1. aqueous-phase Si–H scission by HF2⁻ in the SiH(SiH3)F-H cluster model of Si, 1 M etchant, 3 more waters treated explicitly, associative channel: ωB97M-V/SMD//B3LYP-D4 (remark: this method missed its lab check) electronic energy ΔE of the prereaction complex referenced to the free reactants -28.9 kJ mol⁻¹, electronic energy of the adduct intermediate relative to the separated reactants -53.3 kJ mol⁻¹, electronic energy of the second transition state relative to the separated reactants (Si-O forms, Si-H breaks and H transfer) 8.2 kJ/mol, electronic energy of the exit-channel complex relative to the separated-reactant asymptote -131.0 kJ mol⁻¹
2. OH⁻ cleavage of Si-O in Si(CF3)(OH)2-OSiH3(aq), a cluster model of a low-κ film or a silane monolayer, 1 M etchant, 3 more waters treated explicitly, associative channel: ωB97M-V/SMD//B3LYP-D4 (remark: this method missed its lab check) electronic energy ΔE of the prereaction complex referenced to the free reactants -114.0 kJ mol⁻¹, electronic energy of the first transition structure (Si–O formation accompanied by 2 H transfers) measured from the reactants at infinite separation -70.9 kJ mol⁻¹, electronic energy of the adduct intermediate relative to the separated reactants -139.0 kJ mol⁻¹, ΔE(TS2, Si–O cleavage) relative to separated reactants -82.9 kJ mol⁻¹, electronic energy of the exit-channel complex relative to the separated-reactant asymptote -106.8 kJ mol⁻¹